oxygen vacancy (V_O) in low-density amorphous InGaZnO₄ (ρ = 4.75 g/cm³), 168-atom model no. 3, EF = E_CBM, chemical potential from ½O₂ by DD-PBE0 (remark: a learned potential made the glass; not checked against measurements) => E_form,min + E_mig (long-range), charge +2 5.63 eV